Computed values

We ran r2SCAN+rVV10 on a surface Ir atom (bonded to 9 Ir, and to O of the adsorbate; level with the adsorbate-free surface's top heavy atom; one of 2 alike) beside intact adsorbed W(CO)6 on clean (111) surface of iridium (surface coverage 0.98 nm⁻²) (remark: at best metastable, as a reacted form is lower) and found that its lower end of the Ir–Ir bond-length range is 2.64 Å, its longest Ir–Ir bond length is 2.80 Å and its interatomic distance of the Ir-O bond (substrate to adsorbate) is 2.22 Å.